Calculated properties

SevenNet-l3i5+D3(BJ) (machine-learned potential) gives tetragonal Bi2Mg2Sr in #139 (+1% equibiaxial strain in (001)) a lowest optical phonon at the zone centre (negative if imaginary) of 32.66 cm⁻¹.